Calculated properties

According to GGA-PBEsol, CdZnSnO4 in Pmma has an average volume per atom of 12.9 Å^3/atom.

According to GGA-PBEsol, MgZn2Cd2O5 in Cm has an average volume per atom of 13.4 Å^3/atom.